We ran PET-OMat-S (machine-learned potential) on CrRh2 in I4/mmm and found that its heat of formation is -0.10 eV/atom.

When the (100) surface of IrPt in P4/nmm (5.5 Å film) is calculated with vdW-DF3-opt2 (remark: doubtful: it includes the strain energy of another functional's geometry), the surface energy per unit area is 2.56 J m-2.

When zinc at the indium position (Zn_In) (site 2 of 3) in In5GaN6 in P2 (1 in 10) is calculated with MACE-MPA-0+D3(BJ) (machine-learned potential), the substitutional energy is 0.44 eV.

When Cu substituting for Pd in CaPdRuGe2 in I-4m2 (1 in 5) is calculated with HSE06, the density of electronic states g(E) within roughly 0.4 eV on either side of the Fermi level is 0.303 states/eV per atom.